Simulation summary

| compound | space group | case | lab value | method | formation energy from the elements [eV/atom] |
|---|---|---|---|---|---|
| triclinic CuCoB2O5 | P-1 | - | - | r2SCAN+U | -1.91 |
| monoclinic Zn3Fe2SiS8 | P2_1 | - | - | r²SCAN | -0.74 |
| triclinic Ca6Pt5RhF24 | P-1 | - | - | HSE06 | -2.63 |
| triclinic YRuBO5 | P-1 | - | - | r²SCAN | -2.44 |
| tetragonal Cu2MgGeSe4 | I-4 | - | - | r2SCAN+rVV10 | -0.56 |
| GeS3 | Pnma | - | - | r2SCAN+rVV10 | -0.24 |
| monoclinic ZrSe3 (zirconium triselenide) | P2_1/m | - | - | r2SCAN+rVV10 | -1.24 |
| HfTi2O6 | P321 | no spin | - | r2SCAN+rVV10 | -3.52 |
| monoclinic YMoAlC | C2/m | - | - | r²SCAN | -0.42 |
| TiO(SO3) | P212121 | - | - | r2SCAN+U+rVV10 | -2.20 |
| ZnMoO4 | I-4 | - | ZnMoO4 (P-1): formation enthalpy -1139.7 kJ/mol, or -1.9687 eV/atom | r²SCAN | -1.94 |
| rhombohedral Fe2RhPdAl4 | R-3m | - | - | r2SCAN+rVV10 | -0.58 |
| Zn2BeIn4Te9 | C2 | - | - | r2SCAN+rVV10 | -0.45 |
| tetragonal FeVF5 | P4_2/mnm | - | - | r2SCAN+U | -2.87 |
| AgNbO4 | P1 | - | - | r²SCAN | -1.66 |
| triclinic SnNbSe4 | P-1 | - | - | r2SCAN+rVV10 | -0.65 |